Computed values

Compound & Space group & System & Method & Remark & Result & experiment \\
\hline
GaN & P63/mmc & - & LDA (VWN) & doubtful & hole mass (harmonic mean over directions) 1.659 m_e & GaN (zincblende, wurtzite): hole mass 0.6 m_e (300 K) \\
Be4Zn4S7Se & P3m1 & - & DFT (PBE) & - & mean electron effective mass 0.28 m_e & - \\
Sn3Ge2SiN8 & Pm & - & DFT (PBEsol) & - & mean electron effective mass 0.19 m_e & - \\
Ni8Ge3Si & Pmm2 & +0.75% uniaxial strain along [010] & DFT (PBEsol) & - & density of states within about 0.4 eV of the Fermi level 0.551 states/eV per atom; energy relative to the unstrained cell 0.543 meV/atom; uniaxial stress, positive in tension 2.014 GPa & - \\
PbCuPF & P4/mmm & - & WC & - & volume 18.4 Å³/atom & - \\
ScNiZn intermetallic & Cmcm & - & DFT (PBEsol) & - & volume 14.9 Å³/atom & - \\
potassium scandium tin oxide KScSn2O6 & Amm2 & - & SevenNet-l3i5 (machine-learned potential) & - & shear modulus (Hill average) 48.58 GPa; Young's modulus (Hill average) 128.3 GPa; Poisson's ratio (Hill average) 0.321; longitudinal speed of sound in a polycrystal 6.038 km/s; transverse speed of sound in a polycrystal 3.103 km/s; elastic Debye temperature 432.0 K & - \\
In5GaAlN7 & R3m & -1.2% biaxial strain in the (0001) plane & MACE-MPA-0 (machine-learned potential) & - & energy relative to the unstrained cell 3.263 meV/atom; mean in-plane stress, positive in tension -2.996 GPa & - \\